Simulation summary

compound	space group	functional	result
IO$_3$	R$\bar{3}$	r2SCAN	ion-clamped dielectric constant 7.34; lowest optical phonon frequency at Γ 43 1/cm; highest optical phonon frequency for q → 0 including the nonanalytic term 719 1/cm; average frequency of the IR-active modes 47 1/cm
C14 ZrAl$_2$	P6$_3$/mmc	r2SCAN	solar absorptance α$_s$ (flat surface) 43 %; Q$_{LSP}$ (−ε′/ε″) at 250 nm 0.35; reflectance at 250 nm 53 %; absolute reflectance anisotropy between polarizations at 250 nm 1 points
H$_3$AsO$_3$	R3c	r²SCAN+rVV10	average volume per atom 11 Å³/atom
Li$_2$YReO$_6$	R3	r2SCAN	density 5.72 g/cm³; energy relative to the most stable decomposition products 60 meV atom⁻¹; cohesive energy 5.64 eV/atom